Calculated properties

crystal	symmetry	system	theory	remark	result
3C-silicon carbide	F-43m, No. 216	point defect N_i, defect charge +1, spin moment 2 μB, concentration 1·10²⁰ cm⁻³, neglecting scattering by free electrons and holes	r2SCAN + T-matrix and Boltzmann transport	this method missed its lab check on dopants that give free carriers; the defect's scattering is probably a little low; leaves out scattering by the defect's spin or reorientation; may not be converged in the phonon mesh	κ_lat at room temperature with defect-induced IFC changes alone (defect mass set to zero) 299 W/m·K
hexagonal gallium nitride	-	point defect Na_Ga, charge state +1, 3 unpaired electrons, free-carrier scattering neglected, defect concentration 1 × 10²⁰ cm⁻³, directionally averaged	r2SCAN + T-matrix and Boltzmann transport	this method missed its lab check on dopants that give free carriers; the defect's scattering is probably a little low; leaves out scattering by the defect's spin or reorientation; the change in the bonds probably reaches beyond the atoms calculated; sensitive to a small gap between the defect's levels	phonon thermal conductivity kph at room temperature for a Casimir length of 20 nm 14.8 W/m·K; phonon thermal conductivity kph at room temperature for a Casimir length of 100 nm 28.6 W/m·K; phonon thermal conductivity kph at room temperature for a Casimir length of 1000 nm 47.7 W/m·K
indium gallium zinc oxide	R3m, No. 160	point defect Ba_In, ordered host, defect charge -1, defect density 1E20/cm³, carrier scattering of phonons omitted, direction-averaged	PBEsol (partly with r2SCAN force constants) + T-matrix and Boltzmann transport	the same calculation in r2SCAN missed its lab check on dopants that give free carriers; the defect's scattering is probably a little low; the real, disordered material conducts heat much less well	κL (300 K, defect IFC perturbation only) 19.2 W/m·K
diamond cubic Si	Fd-3m	interstitial Co, charge +1, 2 unpaired electrons, no free-carrier scattering	PBEsol (partly with r2SCAN force constants) + T-matrix and Boltzmann transport	the same calculation in r2SCAN missed its lab check on dopants that give free carriers; leaves out scattering by the defect's spin or reorientation; sensitive to a small gap between the defect's levels	lattice thermal conductivity at room temperature for a defect concentration of 1 × 10¹⁷ cm⁻³ 131 W/m·K; lattice component of the thermal conductivity at room temperature with 1 × 10¹⁸ defects per cm³ 128 W/m·K; κL at room temperature with 1 × 10¹⁹ defects/cm³ 112 W/m·K; lattice heat conductivity for 1 × 10²⁰ defects per cubic centimetre at room temperature 72.8 W/m·K; κph (T = 300 K, n_def = 1 × 10²¹ cm⁻³) 31.1 W/m·K